Calculated properties

NaLiZrSe3 [C2/m], biaxial ε_∥ = -1.6%, (001) plane
functional: DFT (r2SCAN)
remark: without LO-TO splitting
highest Γ-point phonon frequency: 286 cm^-1

Zr3S4Te2 [P-3m1]
functional: v2-sregTM
electronic density of states near the Fermi level (within about 0.2 eV): 0.242 states/eV per atom

RbGeSbBr6 [P312], +2% uniaxial deformation along [0001]
functional: DFT (r2SCAN)
strain energy E_s: 0.268 meV per atom
uniaxial tensile stress (negative in compression): 0.113 GPa

Na3LiSe2 [P-4m2]
functional: LDA (VWN)
effective mass of electrons: 0.23 m₀